Calculated properties

Task: estimate the HSE12 result for orthorhombic Na$_{2}$BrI [Imma, No. 74].
Answer: calculated energy gap 4.85 eV

Task: estimate the PET-OMat-S (machine-learned potential) result for Ta2Nb2Ru5 [Immm] (remark: without LO-TO splitting).
Answer: top zone-centre optical mode 239 1/cm

Q: What does LDA (VWN) give for cubic Ti$_{3}$Sn [Pm$\bar{3}$m, No. 221] (same cell size and shape as Sc$_{3}$Sn)?
A: The density of states within about 0.2 eV of the Fermi energy is 1.983 states/eV per atom, the Fermi velocity averaged over the Fermi surface is 1.524 10⁵ m/s and the maximum spin magnetic moment on a single atom is 0.000 μ_B.

Task: estimate the PET-OMat-S (machine-learned potential) result for tetragonal BaPbTiNbO$_{6}$ [I4/mmm, No. 139] (external pressure of 4.5 GPa).
Answer: atomic volume 13.2 Å^3/atom

Q: What does M06-HF give for HfSi3C4 [Amm2] (Amm2 order)?
A: The strong-absorption onset (α = 10 μm⁻¹) is 7.592 eV, the reflectance at 589 nm is 15.82 %, the real part of the complex refractive index at 589 nm is 2.321, the optical constant k at λ = 589 nm is 0.000, the real part of the complex refractive index at 193 nm is 2.732 and the optical constant k at λ = 193 nm is 0.000.

Task: estimate the LDA result for tetragonal TiPdSi$_{2}$ [P4/mmm, No. 123] ((001) biaxial strain, ε = +2%).
Answer: density of states within about 0.2 eV of the Fermi energy 0.474 states/eV per atom, energy difference ΔE with respect to the unstrained lattice 6.739 meV/atom and mean in-plane stress (negative in compression) 3.754 GPa

Task: estimate the LDA result for orthorhombic Ca$_{2}$MnO$_{3}$ [Immm, No. 71] (uniaxially strained by +1.2% along [010]).
Answer: electron effective mass 1.55 m_0

Task: estimate the r²SCAN+rVV10 result for 1T-VSeS [P3m1].
Answer: C13 15.10 GPa, C33 44.10 GPa, C44 14.18 GPa and Poisson's ratio (Hill) 0.220

Task: estimate the PBEsol+SOC result for MoPO₅ [C2/c].
Answer: maximum spin magnetic moment on a single atom 0.847 μ_B and maximum magnitude of the site-projected orbital moment 0.052 μ_B

Q: What does r²SCAN+rVV10 give for monoclinic C$_{5}$FeSe$_{5}$ [C2/c, No. 15] ((100) biaxial strain, ε = +1%) (remark: doubtful)?
A: The electron effective mass is 2.85 m_0.

Task: estimate the MACE-MPA-0 (machine-learned potential) result for orthorhombic DyPdAl$_{2}$ [Cmcm, No. 63].
Answer: ΔE$_{f}$ -0.80 eV per atom

Task: estimate the HSE06 result for tetragonal LaCuAuSn$_{2}$ [I$\bar{4}$m2, No. 119].
Answer: density of states within about 0.2 eV of the Fermi energy 0.212 states/eV per atom